First-principles data

crystal & space group & theory & magnetization M [μB per atom] \\
\hline
Ti3AgN & Pm-3m & r²SCAN & 0.0 \\
cubic Cs$_{4}$Pd & Im-3m & r2SCAN+rVV10 & 0.0 \\